Computed values

According to PET-MAD-S 1.6 (machine-learned potential), Br4Cs2Pb in C2/m has a V/N of 40.4 Å³ per atom.
At the DFT-r2SCAN level, C7Ta4Zr3 in R3m shows a density of states within about 0.4 eV of the Fermi energy of 0.263 states/eV per atom.